Within DFT-PBEsol, a bromine-for-tellurium substitution (Br_Te) in PbSnSeTe (space group R3m) (1/7 substitution) (remark: doubtful: the cells may differ in a second way, such as a distortion that only some of them made, so their differences needn't come from the stated change) is found to have an energy of substitution of -0.65 eV. Within DFT-PBE, a cadmium-for-zinc substitution (Cd_Zn) in zinc antimonite (ZnSb₂O₄) (space group P4₂/mbc) (1/4 substitution) is found to have an energy of substitution of 0.77 eV. Within MACE-MPA-0 (machine-learned potential), a phosphorus-for-selenium substitution (P_Se) in GeSb₂SeTe₃ (space group R3m) (-1.5% biaxial strain in the (0001) plane (indexed on the ordered cell), 1 in 4) (remark: doubtful: it includes the strain energy of another functional's geometry) is found to have an energy of substitution of 0.95 eV. Zr substituting for W (site 3 of 4) in WMo (space group Pmm2) (1 in 16) was studied in SevenNet-0 (machine-learned potential), where its energy of substitution equals 0.17 eV. A platinum-for-cobalt substitution (Pt_Co) in Nb₂MnCoSb₂ (space group R3m) (1/4 substitution) was studied in DFT-PBE, where its energy of substitution equals 0.23 eV. Within DFT-PBE, an aluminum-for-carbon substitution (Al_C) in SiCO₄ (space group C222₁) (1/4 substitution) (remark: doubtful: it includes the strain energy of another functional's geometry) is found to have an energy of substitution of -3.22 eV. A carbon-for-nitrogen substitution (C_N) (next to 4 Ga) in Ga₅AlN₃P₃ (space group P3m1) (1/12 substitution) was studied in DFT-r2SCAN, where its energy of substitution equals 1.25 eV. Pb substituting for Al in AgAlTe2 (space group R3m) (1 in 7) was studied in PET-OMat-S (machine-learned potential), where its energy of substitution equals -0.16 eV. Within rSCAN, a phosphorus-for-silicon substitution (P_Si) in 2H-carborundum (-0.75% (0001) epitaxial strain, dopant fraction 1/18) (remark: doubtful: it includes the strain energy of another functional's geometry) is found to have an energy of substitution of 2.72 eV. Within PET-OMAD-S (machine-learned potential), a vanadium-for-tungsten substitution in WMoSe₂Te₂ (space group P3m1) (1/4 substitution) (remark: doubtful: it includes the strain energy of another functional's geometry) is found to have an energy of substitution of -0.79 eV. Within DFT-r2SCAN, a fluorine-for-carbon substitution (F_C) in TiTaCN (space group R3m) (1/7 substitution) is found to have an energy of substitution of -1.18 eV. Within DFT-PBE, a nitrogen-for-oxygen substitution (N_O) (6-fold site) in hexagonal lanthanum(III) oxide (space group P3̄m1) (1/18 substitution) is found to have an energy of substitution of 5.22 eV. An antimony-for-molybdenum substitution (Sb_Mo) (next to 6 Se) in Mo₂SSe₃ (space group P3m1) (1/8 substitution) was studied in DFT (LDA) (remark: doubtful: it includes the strain energy of another functional's geometry), where its energy of substitution equals 5.13 eV. Within DFT-PBE, an iron-for-aluminum substitution (Fe_Al) in tantalum trialuminide (TaAl₃) (space group Pm3̄m) (1/24 substitution) is found to have an energy of substitution of -0.79 eV. A bromine-for-sulfur substitution (Br_S) (3-fold site) in Mo₆SnS₈ Chevrel phase (1/16 substitution) was studied in DFT-r2SCAN, where its energy of substitution equals 0.19 eV. Within DFT-PBE, a zinc-for-gallium substitution (Zn_Ga) (site 2 of 2) in ScGa₂AlO₆ (space group R3) (1/8 substitution) is found to have an energy of substitution of 2.90 eV. Ga substituting for Zr (next to 3 S and 3 Se) in ZrSSe (space group P1) (1 in 12) was studied in MACE-MPA-0 (machine-learned potential) (remark: doubtful: it includes the strain energy of another functional's geometry), where its energy of substitution equals 3.87 eV. Within DFT (LDA), a sulfur-for-nitrogen substitution (S_N) (site 1 of 2) in boron nitride (BN) (space group P6̄m2) (1/18 substitution) (remark: doubtful: it includes the strain energy of another functional's geometry) is found to have an energy of substitution of 6.88 eV. Pb substituting for In in InGa2N3 (space group P63mc) (1 in 6) was studied in RPBE (remark: doubtful: it includes the strain energy of another functional's geometry), where its energy of substitution equals 2.33 eV. An aluminum-for-tin substitution (Al_Sn) (site 2 of 2) in Sn₂Si₃Ge₅ (space group Cm) (1/6 substitution) was studied in MACE-MPA-0 (machine-learned potential), where its energy of substitution equals -0.18 eV. A selenium-for-phosphorus substitution (Se_P) (next to 6 Al) in ScAl₂P₃ (space group P6̄m2) (1/12 substitution) was studied in DFT-PBEsol (remark: doubtful: it includes the strain energy of another functional's geometry), where its energy of substitution equals -0.70 eV. A bromine-for-sulfur substitution (Br_S) (next to 3 Ta) in TaWS₄ (space group P6̄m2) (1/16 substitution) was studied in PET-OMat-S (machine-learned potential) (remark: doubtful: it includes the strain energy of another functional's geometry), where its energy of substitution equals -0.11 eV. Within DFT (LDA), a silicon-for-arsenic substitution (Si_As) (next to 1 B) in AlBAs₂ (space group R3m) (1/14 substitution) (remark: doubtful) is found to have an energy of substitution of 1.27 eV. A zinc-for-gallium substitution (Zn_Ga) (site 4 of 4) in Ga₄Te₃S (space group P1) (1/16 substitution) was studied in DFT (LDA) (remark: doubtful: it includes the strain energy of another functional's geometry), where its energy of substitution equals 0.52 eV. Al substituting for Hg in Cd2HgS2Se (space group P3m1) (1 in 4) was studied in DFT-PBE (remark: doubtful), where its energy of substitution equals -1.29 eV. Within DFT (LDA), Cu substituting for Co in Fe7Co (space group Im-3m) (1 in 4) is found to have an energy of substitution of 0.58 eV. A selenium-for-nitrogen substitution (Se_N) in Ga₄PN₃ (space group P4̄3m) (1/12 substitution) was studied in PET-OMAD-S (machine-learned potential), where its energy of substitution equals 0.09 eV. A germanium-for-nitrogen substitution (Ge_N) (site 2 of 4) in alpha-trisilicon tetranitride (1/16 substitution) was studied in revTPSS (remark: doubtful: it includes the strain energy of another functional's geometry), where its energy of substitution equals 6.76 eV. A gallium-for-tin substitution (Ga_Sn) in Ti₆BSn₂ (space group P6̄2m) (1/6 substitution) was studied in DFT-PBE, where its energy of substitution equals 0.08 eV. V substituting for Ta in TaNb2N3 (space group P-6m2) (1 in 4) was studied in DFT (LDA) (remark: doubtful: it includes the strain energy of another functional's geometry), where its energy of substitution equals 0.27 eV. Al substituting for Ge in GeSi3C3Sn (space group P3m1) (1 in 4) was studied in PET-OMat-S (machine-learned potential), where its energy of substitution equals -0.22 eV. Within DFT-PBE, an indium-for-bismuth substitution (In_Bi) in Au₄SnBi (space group R3) (1/4 substitution) is found to have an energy of substitution of -0.19 eV.